Calculated properties

InP:Sn (F-43m, N_Sn = 6.1×10²⁰ cm⁻³, 3.12% of P sites), without spin-orbit coupling, r2SCAN+rVV10 cell size and shape kept as before doping, periodically spaced neutral dopants by r²SCAN (remark: not checked against measurements; its carriers are neither clearly free nor bound) → total magnetization per dopant atom 0.16 Bohr magnetons, local magnetic moment of Sn 0.03 Bohr magnetons, magnetic moment on the ligands of Sn 0.02 Bohr magnetons
γ-InSe (R3m) with N on 2% of the Se sites (3.4×10²⁰ cm⁻³), bulk layered crystal, periodic array of neutral dopants, site beside 3 In (in its layer's lower half, along z), at the undoped r2SCAN+rVV10 lattice, site symmetry 3m, no spin-orbit coupling by TASK on r2SCAN+rVV10 geometries (remark: not checked against measurements; another form is close in energy, and other methods may prefer it; its carriers are neither clearly free nor bound) → total magnetization per dopant atom 0.96 Bohr magnetons, local magnetic moment of N 0.41 Bohr magnetons, magnetic moment on the ligands of N -0.01 Bohr magnetons